Calculated properties

Task: estimate the DFT-PBE result for the (010) surface of HfVSi4 [Amm2] (7.1 Å film).
Answer: electron affinity 4.55 eV

Task: estimate the PBE+U result for a (0001) slab of Cu3InO2 [R-3m] (9.7 Å slab).
Answer: electron affinity 4.29 eV

Q: What does DFT-PBEsol give for a (10-10) slab of CGePb2 [P63mc] (7.1 Å slab)?
A: The work function is 4.23 eV.

Q: What does DFT (r2SCAN) give for AlBN2 [Amm2] (remark: doubtful: it includes the strain energy of another functional's geometry)?
A: The energy of mixing from BN and AlN in the P-6m2 structure is 209.5 meV/atom.

Task: estimate the DFT (r2SCAN) result for a neutral vacancy on the C sublattice (V_C) (site 2 of 3) in C6Si5Sn [P31m] (supercell size: 36 atoms).
Answer: mean outward shift of the defect site's first shell of neighbours 0.025 Å and largest shift of a host atom 0.031 Å

Q: What does DFT-PBEsol give for a thin film exposing the (001) face of GeSiW (thickness ≈ 12 Å, indexed as {101} in the underlying tetragonal cell, Ti substituted for the outermost Ge)?
A: The work function is 3.40 eV.

Q: What does DFT-PBEsol give for a nanosheet of NbS6W2?
A: The work function is 5.79 eV.

Q: What does DFT-PBE give for the (11-20) surface of InGaP2 [R-3m] (3.8 Å film)?
A: The work function is 4.77 eV.

Q: What does DFT (LDA) give for a nanosheet of Nb3S3SeTe2 (remark: doubtful)?
A: The work function is 5.27 eV.

Q: What does PBE+D3(BJ) give for neutral interstitial S (S_i) in MoS5TeW2 [Cm] (supercell size: 27 atoms, reference: pure elements)?
A: The formation energy is 2.71 eV.

Task: estimate the DFT-PBE result for NbSi4Ti [F222].
Answer: formation energy -0.56 eV/atom

Task: estimate the DFT-PBE result for a (110) slab of CdMg2O3 [I4/mmm] (6.7 Å slab).
Answer: electron affinity 3.11 eV

Q: What does PBE+D3(BJ) give for a nanosheet of HfS4Sn [P2/m] (2 layers thick)?
A: The ionization potential is 6.54 eV.

Task: estimate the rev-vdW-DF2 result for a nanosheet of HfSSe [C2/m] (1 monolayer).
Answer: hole mass (harmonic mean over directions) 0.191 m_e

Task: estimate the HSE06@PBE result for a Hg atom occupying a Ga lattice site (Hg_Ga) (6-fold site) in Ga2GeIn2O8 [P1] (1/4 substitution) (remark: doubtful).
Answer: calculated widest gap near the Fermi level 1.370 eV

Q: What does PET-MAD-S 1.6 (machine-learned potential) give for a S atom occupying a Sb lattice site (S_Sb) in AgCdSb [F-43m] (1/8 substitution)?
A: The substitution energy is -0.16 eV.

Task: estimate the MACE-MPA-0 (machine-learned potential) result for a Li atom occupying a Mg lattice site (Li_Mg) in Al2MgO6Ti [P-3m1] (1/4 substitution).
Answer: substitution energy 3.93 eV

Q: What does MACE-MPA-0 (machine-learned potential) give for a (001) slab of Ba2O4Sn [I4/mmm] (20.2 Å slab)?
A: The surface energy is 0.52 J/m2.

Task: estimate the DFT (r2SCAN) result for Al4AsP2Sb [R3m].
Answer: lattice constant a 4.028 Å and lattice constant c 39.59 Å

Task: estimate the DFT (r2SCAN) result for a neutral Ga antisite on the Hf site (Ga_Hf) (13-fold site) in FeGa2Hf6 [P-62m] (supercell size: 27 atoms, reference: pure elements) (remark: doubtful: it includes the strain energy of another functional's geometry).
Answer: formation energy 0.61 eV

Task: estimate the PET-OMat-S (machine-learned potential) result for the (11-20) surface of PbMgSe2 [R-3m] (8.1 Å film).
Answer: surface energy 0.29 J/m2

Task: estimate the DFT-PBE result for AlInGa2Cu2O8 [Pm].
Answer: mean distance from In to its 6 nearest neighbours 2.242 Å and mean distance from Al to its 6 nearest neighbours 2.016 Å

Task: estimate the HSE06@PBE result for a (11-20) slab of CdS2Zn [P3m1] (7.9 Å slab).
Answer: ionization potential 6.87 eV

Task: estimate the DFT-PBEsol result for a (010) slab of BrClCs2O6 [Cm] (12.8 Å slab).
Answer: surface energy 0.15 J/m2

Task: estimate the DFT (r2SCAN) result for a neutral vacancy on the O sublattice (V_O) (site 2 of 2) in O4SiSn [C2221] (supercell size: 24 atoms) (remark: doubtful: the result may have an error that comes from the set-up or the analysis).
Answer: mean outward shift of the defect site's first shell of neighbours -0.150 Å

Q: What does DFT-PBE give for a (110) slab of LiN2P [I-42d] (4.8 Å slab)?
A: The ionization potential is 5.69 eV.

Q: What does DFT (LDA) give for a nanosheet of CdI2-type PtSe2 (4 layers thick)?
A: The work function is 5.15 eV.

Q: What does rVV10 give for a nanosheet of Br2Pb [R-3m] (3 layers thick)?
A: The ionization potential is 6.96 eV.

Q: What does DFT-PBEsol give for a (11-20) slab of HfNiSi4 [R-3m] (7.3 Å slab)?
A: The mean distance to the nearest neighbour is 2.343 Å, the distance between the film's outermost nuclei is 5.699 Å and the shortest distance between two atoms is 2.253 Å.

Q: What does DFT-PBEsol give for Mg2O6SiSn [Cc] (remark: doubtful)?
A: The hole mass (harmonic mean over directions) is 3.402 m_e.

Q: What does PBE0 give for neutral interstitial Te (Te_i) in Ge4SSe2Te [R3m] (supercell size: 32 atoms)?
A: The calculated widest gap near the Fermi level is 1.205 eV and the calculated gap between filled and empty levels is 1.205 eV.

Q: What does DFT (LDA) give for a Zr atom occupying a Hf lattice site (Zr_Hf) in HfO4Ti [P21212] (1/4 substitution) (remark: doubtful: it includes the strain energy of another functional's geometry)?
A: The substitution energy is 0.39 eV.